DFT results

With DFT (PBEsol), we obtain for rhombohedral KRuO3 (R-3) (+1.5% biaxial strain in the (0001) plane) (remark: doubtful: the average over energy may be far from the value at the Fermi level itself, and can even change the other way) a DOS within ~0.2 eV of EF of 0.576 states/eV per atom.
Calculations on double perovskite strontium aluminum tantalate (+1.5% biaxial strain in the (110) plane) with r2SCAN0 yield a photon energy at which the absorption coefficient reaches 10 μm⁻¹ of 6.824 eV, a R at 589 nm of 9.967 %, a refractive index at 589 nm of 1.923, an extinction coefficient κ (λ = 589 nm) of 0.000, a refractive index at 193 nm of 2.438 and an extinction coefficient κ (λ = 193 nm) of 0.022.
With HSE06 hybrid DFT, we obtain for tetragonal AgCuAl2S4 (I-42m) (+1.5% biaxial strain in the (001) plane) an out-of-plane strain normal to (001) of -1.833 %.
Calculations on tetragonal BaVNiP2 (I-4m2) (-2% biaxial strain in the (001) plane) with MACE-MPA-0 (machine-learned potential) yield an energy difference ΔE with respect to the unstrained lattice of 6.194 meV atom⁻¹ and a mean in-plane normal stress in the tension-positive convention of -2.630 GPa.
With PBEsol+DMFT, we obtain for cubic LiScPdGe (F-43m) a largest long-lived d-shell local moment in the paramagnetic state of 0.000 μ_B and a largest instantaneous d-shell moment m_inst of 0.767 μ_B.
With LC-ωPBE, we obtain for Y3AlTe6 (R-3) (at 1 GPa) a theoretical lowest direct bandgap of 6.178 eV.
With HSE12s, we obtain for Hf4Fe3Pt (P4/mmm) a DOS within ~0.2 eV of EF of 0.340 states/eV per atom.
Calculations on monoclinic SbIn3S4Te2 (Cm) with DFT (PBEsol) yield a formation energy per atom of -0.32 eV atom⁻¹.